Relaxed structures from a DFT study of the aqueous cleavage of the In-N bond of In(NH2)2(NH3)-NHIn(NH2)2(NH3) (a cluster model of InN) by HF; 3 further explicit waters

They can include metastable forms and fragments. Learned potentials proposed many of the starting structures.

The reactants' complex (1 F, 22 H, 2 In, 7 N and 3 O atoms, singlet), relaxed in B3LYP-D4 in a continuum of water:
35
pbc="F F F"
N -3.109 -0.157 0.335
In -1.268 0.478 1.677
N -0.989 -1.531 2.296
N 0.664 1.187 2.791
N -0.355 1.133 -0.196
In 0.572 -0.465 -1.487
N 2.599 0.682 -1.21
N 1.24 -1.7 0.332
N 0.209 0.921 -3.364
F 2.933 0.213 1.515
O -2.351 1.954 2.722
O 1.489 -1.807 -2.903
O -1.389 -1.372 -1.633
H -2.684 -0.683 -0.45
H -3.783 -0.764 0.805
H -0.635 -1.587 3.253
H 1.646 -2.602 0.08
H 0.73 2.208 2.813
H 0.678 0.875 3.765
H 1.529 0.827 2.33
H 0.34 1.859 -0.005
H 2.552 1.672 -1.46
H 2.843 0.611 -0.2
H 0.454 -1.86 0.996
H 1.953 -1.144 0.839
H 0.383 1.909 -3.162
H 0.815 0.664 -4.147
H -0.755 0.851 -3.698
H -1.074 1.594 -0.76
H -3.288 1.901 2.486
H -3.632 0.629 -0.057
H 1.584 -2.682 -2.5
H 3.362 0.272 -1.752
H -1.867 -2.056 2.29
H -1.395 -2.029 -2.343

The products' complex (1 F, 22 H, 2 In, 7 N and 3 O atoms, singlet), relaxed in B3LYP-D4 in a continuum of water:
35
pbc="F F F"
N 3.373 2.632 -0.391
In 2.406 0.455 0.007
N 1.222 1.134 1.642
N 1.666 -1.767 0.332
N 1.587 0.486 -1.954
In -2.37 -0.456 -0.284
N -1.095 1.292 -1.058
N -1.258 -0.386 1.714
N -3.525 -2.316 0.578
F -0.868 -1.882 -0.889
O 4.409 -0.117 0.417
O -3.371 -0.68 -2.166
O -3.841 0.872 0.545
H 4.03 2.63 -1.175
H 2.657 3.33 -0.606
H 1.123 2.153 1.619
H -0.988 -1.325 2.016
H 2.278 -2.465 -0.094
H 1.589 -2.006 1.323
H 0.726 -1.871 -0.092
H 1.59 -0.442 -2.383
H -0.906 1.961 -0.307
H -1.608 1.799 -1.782
H -0.379 0.196 1.686
H -1.857 -0.004 2.45
H -3.04 -3.19 0.36
H -4.463 -2.386 0.175
H -3.638 -2.28 1.594
H 2.121 1.09 -2.583
H 4.445 -1.063 0.618
H 3.885 2.973 0.426
H -2.888 -1.325 -2.702
H -0.167 1.01 -1.459
H 1.697 0.933 2.527
H -4.543 1.016 -0.106

An intermediate (1 F, 22 H, 2 In, 7 N and 3 O atoms, singlet), relaxed in B3LYP-D4 in a continuum of water:
35
pbc="F F F"
N -2.438 -1.358 0.551
In -0.694 -0.466 1.858
N -1.408 1.535 1.781
N 1.167 0.32 3.109
N 0.653 -1.076 0.271
In 0.444 -0.158 -1.797
N -1.272 1.377 -1.319
N 1.914 -1.898 -2.506
N 1.933 1.356 -1.344
F -1.19 -1.599 -1.988
O -1.013 -1.826 3.432
O 1.065 2.738 0.837
O 0.176 0.314 -3.894
H -2.084 -1.497 -0.414
H -2.775 -2.26 0.895
H -2.411 1.58 1.58
H 1.395 -2.752 -2.727
H 1.907 -0.375 3.23
H 1.57 1.117 2.607
H 0.909 0.649 4.043
H 1.622 -0.933 0.565
H -1.322 1.635 -0.324
H -1.107 2.236 -1.847
H 2.61 -2.148 -1.799
H 2.424 -1.633 -3.352
H 2.841 0.922 -1.153
H 2.096 1.968 -2.149
H 0.555 -2.087 0.148
H -0.577 -0.192 -4.232
H -1.807 -2.353 3.26
H -3.251 -0.74 0.501
H 0.177 2.372 1.062
H -2.192 1.028 -1.595
H -1.297 1.99 2.692
H 1.382 2.218 0.019

An intermediate (1 F, 22 H, 2 In, 7 N and 3 O atoms, singlet), relaxed in B3LYP-D4 in a continuum of water:
35
pbc="F F F"
N -0.577 0.214 -2.251
In 1.4 0.95 -1.323
N 1.84 -1.306 -0.871
N 2.443 0.402 -3.386
N 0.379 1.227 0.637
In -0.807 -0.392 1.648
N -1.986 -1.957 3.087
N -2.784 0.958 1.635
N -1.561 -1.42 -0.098
F 0.939 -1.703 1.762
O 3.397 1.456 -0.664
O 0.927 2.909 -2.125
O -0.271 0.531 3.529
H -1.037 -0.412 -1.534
H -0.468 -0.315 -3.119
H 2.833 -1.518 -0.985
H -2.613 1.883 2.037
H 3.436 0.194 -3.256
H 2.025 -0.412 -3.844
H 2.384 1.179 -4.047
H -0.236 2.038 0.525
H -2.65 -1.507 3.722
H -2.515 -2.634 2.532
H -3.138 1.105 0.687
H -3.546 0.539 2.173
H -2.564 -1.594 0.008
H 1.575 -1.536 0.104
H 1.082 1.537 1.314
H -0.562 -0.012 4.275
H 3.345 1.89 0.2
H -1.211 0.99 -2.454
H 1.67 3.502 -1.941
H -1.337 -2.493 3.669
H 1.327 -1.941 -1.486
H -1.138 -2.351 -0.16

An intermediate (1 F, 22 H, 2 In, 7 N and 3 O atoms, singlet), relaxed in B3LYP-D4 in a continuum of water:
35
pbc="F F F"
N -1.615 -1.796 1.91
In 0.157 -0.313 2.217
N -1.138 1.366 2.184
N 2.034 1.125 2.3
N 0.999 -0.984 0.31
In 0.775 0.387 -1.449
N -0.356 -1.253 -2.639
N 0.547 1.868 -3.242
N -1.309 1.029 -0.764
F 1.605 2.044 -0.347
O 0.755 -1.423 3.905
O -2.472 -1.604 -0.797
O 2.66 -0.083 -2.357
H -1.338 -2.765 2.086
H -2.39 -1.595 2.546
H -2.029 1.168 2.647
H -0.14 2.606 -3.065
H 1.991 1.837 3.032
H 2.932 0.646 2.396
H 2.019 1.598 1.38
H 2.001 -1.154 0.437
H 0.21 -2.092 -2.781
H -1.198 -1.509 -2.071
H 0.262 1.398 -4.105
H 1.439 2.33 -3.436
H -1.731 1.76 -1.339
H -1.916 0.185 -0.807
H 0.604 -1.894 0.059
H 3.142 -0.705 -1.794
H 1.537 -1.016 4.305
H -1.984 -1.746 0.928
H -1.305 1.347 0.228
H -0.673 -0.948 -3.562
H -0.738 2.168 2.675
H -3.34 -1.984 -0.99

An intermediate (1 F, 22 H, 2 In, 7 N and 3 O atoms, singlet), relaxed in B3LYP-D4 in a continuum of water:
35
pbc="F F F"
N 1.647 -2.232 1.745
In -0.108 -0.573 1.636
N -0.974 -1.775 0.049
N -1.275 -1.942 3.295
N 1.282 0.7 0.379
In 0.695 1.383 -1.637
N -1.585 1.407 -1.189
N 0.415 -0.809 -2.267
N 0.067 1.994 -3.818
F 2.693 1.285 -2.425
O -1.779 0.846 1.626
O 0.809 0.336 3.386
O 0.806 3.501 -1.273
H 1.905 -2.558 0.81
H 1.381 -3.06 2.283
H -0.926 -2.768 0.295
H -0.105 -1.278 -1.473
H -2.12 -2.348 2.887
H -1.567 -1.413 4.12
H -0.705 -2.722 3.632
H 1.525 1.52 0.942
H -2.1 0.676 -1.685
H -2.012 2.299 -1.445
H -0.117 -0.943 -3.13
H 1.311 -1.286 -2.393
H 0.893 2.181 -4.391
H -0.473 1.272 -4.3
H 2.166 0.192 0.276
H 1.257 3.655 -0.431
H -1.547 1.604 2.181
H 2.496 -1.859 2.176
H -0.5 2.846 -3.825
H -1.737 1.261 -0.168
H -1.975 -1.574 -0.036
H 0.26 0.183 4.168
